Calculated properties

| compound | space group | system | method | E_vac − E_CBM [eV] |
|---|---|---|---|---|
| CdZnTe2 | Pmc2_1 | (110) slab, 7.7 Å film | HSE12s | 3.4 |